When the aqueous equilibrium [Ce(H2O)9]⁴⁺ + HPO4²⁻ ⇌ [Ce(H2PO4)(OH)(H2O)6]²⁺ + 2 H2O (ligand, in any protonation state: phosphate) is calculated with r²SCAN-D4/SMD//B3LYP-D4 with no outer waters (remark: the same calculation in ωB97M-V/SMD missed its lab check; the method's mean absolute error on like measurements is 8.8 log units), the log10 of the stability constant at 25 °C is 30.9. We ran ωB97M-V//ωB97X-D3(BJ) on the gas-phase dissociation IrCp(C2H4)⁻ → Ir(C2H4)⁻ + Cp (remark: not checked against measurements; a ground state's spin is unsure; spin-contaminated) and found that its 0 K dissociation energy is 4.28 eV. We ran r²SCAN+rVV10 on 4% biaxially tensile-strained free-standing ML 2H-WS2 containing one W_S defect and found that its ground-state charge for electron chemical potential at midgap is 0.00 e. We ran ωB97M-V/C-PCM//B3LYP-D4 on the aqueous oxidation of the Si-Si bond of SiH(OH)-SiH2 in the ring SiH(OH)(SiH2)4 (a cluster model of amorphous silicon) by H2O2 (3 further explicit waters, etchant at 1 mol/L, an alternative to the lowest path found, multistep oxidation) (remark: this method missed its lab check) and found that its maximum Gibbs energy rise from the reactants or any minimum to a later transition state at 25 °C is 85.0 kJ/mol. When a free pair of neutral nitrogen and silver atoms (lowest state found, E(AB) − E(A) − E(B)) is calculated with scalar-relativistic PBE0 (remark: not checked against measurements), the potential energy of interaction with the atoms 1 Å apart is 43.79 eV, the potential energy of interaction with the atoms 1.1 Å apart is 26.73 eV, the potential energy of interaction with the atoms 1.2 Å apart is 16.08 eV, the potential energy of interaction with the atoms 1.3 Å apart is 9.362 eV, the potential energy of interaction with the atoms 1.4 Å apart is 5.121 eV and the potential energy of interaction with the atoms 1.5 Å apart is 2.455 eV. We ran ωB97X-D3(BJ) on gaseous MoF4⁻ (quartet, anion of: molybdenum tetrafluoride) and found that its r(Mo-F) (center to ligand) is 1.941 Å, its F-Mo-F bond angle (min.) is 90 degrees and its max. bond angle F-Mo-F is 180 degrees. We ran r2SCAN meta-GGA on V_Al-V_Mo divacancy in Al5Mo (space group R-3c) (remark: not checked against measurements; a lower path may exist; uses lower magnetic states in which it wasn't relaxed) and found that its migration volume in the basal plane is 5.3 Å³, its Vineyard attempt frequency in the basal plane is 210 THz and its modulus of the saddle-point imaginary phonon frequency for migration perpendicular to the c axis is 4.3 THz. We ran harmonic transition-state theory on r²SCAN+rVV10//rev-vdW-DF2 on the C2H5 + O → CH3CH + OH reaction with all species adsorbed on Ni(111) (remark: the same calculation in rev-vdW-DF2 missed its lab check on barriers) and found that its base-10 logarithm of the per-site forward rate constant in s⁻¹ at 200 °C and unit coverages is 1.9, its base-10 logarithm of the per-site forward rate constant in s⁻¹ at 300 °C and unit coverages is 3.9, its base-10 logarithm of the per-site forward rate constant in s⁻¹ at 400 °C and unit coverages is 5.3 and its log10 of the reverse rate constant in s⁻¹ at 300 °C, per site at unit coverages is 2.5. When In+Nb co-substituted Hf0.5Zr0.5O2 with the tetragonal P42/nmc structure (cation-site fractions: 12.5% In, 12.5% Nb) (0 GPa, Hf12Zr12In4Nb4O64 quasirandom supercell, single configuration) is calculated with r²SCAN+rVV10 (remark: this method missed its lab check; the cell is held, and may deform if free; linear only in small fields; functionals disagree widely), the one third of the trace of the static dielectric tensor at fixed strain is 98.9, the lowest principal static dielectric constant at constant strain is 18.2, the middle eigenvalue of the static dielectric tensor at fixed strain is 70.4 and the largest principal static ε_r at constant strain is 208.0. When CCHCHC(C)C adsorbed on Ru(10-15) is calculated with rev-vdW-DF2 (remark: this method missed its lab check), the E_form using CH4 gas and H2 gas as references is 6.21 eV. We ran scalar-relativistic PBE0 on a free pair of neutral arsenic and cesium atoms (lowest-energy state found, zero impact parameter, as a function of c.m. collision energy) (remark: not checked against measurements) and found that its closest-approach distance at 1 eV is 2.279 Å, its closest-approach distance at 3 eV is 2.058 Å, its closest-approach distance at 10 eV is 1.786 Å, its closest-approach distance at 30 eV is 1.514 Å, its closest-approach distance at 100 eV is 1.199 Å and its closest-approach distance at 300 eV is 0.924 Å. We ran DFT (PBEsol) on the band of the S-H stretch of SH2 bonded to Zn (the 4th highest in wavenumber of 6 such; one mode per cell) on zinc-blende ZnS(110) with 1 ML of H2S (one per surface Zn), one-third dissociated into SH and H (simulation cell of 1.2 nm²) and found that its harmonic normal-mode frequency is 2163 1/cm.